crystal & symmetry & case & theory & result \\
\hline
scheelite-type YVO4 & I41/a & Lu substituting for Y, 1 in 8 & GGA-PBEsol & lattice parameter a 4.999 Å; length of lattice vector c 11.11 Å; mean dopant–neighbour distance over the 8 closest atoms 2.320 Å; per-atom volume change ΔV/V_0 -0.464 % \\
pavonite (AgBi3S5) & - & substitutional Cd impurity at the Bi site (Cd_Bi) (site 1 of 3), on 1 of 18 sublattice sites & r²SCAN & lattice parameter a 13.46 Å; unit-cell parameter b 4.021 Å; length of lattice vector c 16.53 Å; mean dopant–neighbour distance over the 6 closest atoms 2.761 Å; per-atom volume change ΔV/V_0 -1.455 % \\
NiSiP2 & P3m1 & - & r²SCAN & lattice parameter a 3.472 Å; length of lattice vector c 6.393 Å \\
Fe2CoPd3 & P4/mmm & - & r²SCAN & lattice parameter a 2.705 Å; length of lattice vector c 11.12 Å; calculated density 9.995 g cm⁻³; mean nearest-neighbour distance 2.659 Å; min. internuclear distance 2.649 Å \\